First-principles data

Crystal, Theory, Remark, n-type SBH [eV], p-type SBH [eV]
PdCoO₂(011̄2) deposited on c-BN(110), r2SCAN+rVV10 with HSE06 band edges, this method failed a lab check: a barrier's change between two metals on one substrate, 3.44, 2.35